Task: estimate the hybrid DFT (HSE06) result for AuPt in P-6m2 (remark: without LO-TO splitting).
Answer: highest zone-center phonon frequency 133 cm-1

Task: estimate the DFT-PBEsol result for Mg2Cd3S4Se in Imm2.
Answer: static dielectric constant 9

Task: estimate the hybrid DFT (HSE06) result for Ac4SeS3Te2 in Cm (remark: doubtful).
Answer: mean electron effective mass 0.45 m_e

Q: What does hybrid DFT (HSE06) give for AgScO2 in R-3m?
A: The volume is 18 Å³/atom.